1. tetragonal AgCuCdGeSe4 [I-4], Au_{Ag} defect, substitution level 1/4: vdW-DF (remark: doubtful: it includes the strain energy of another functional's geometry) ΔE_sub 0.67 eV
2. ScCo [Pm-3m], Ti substituting for Sc, 1 in 16: r²SCAN+rVV10 (remark: doubtful) ΔE_sub -0.38 eV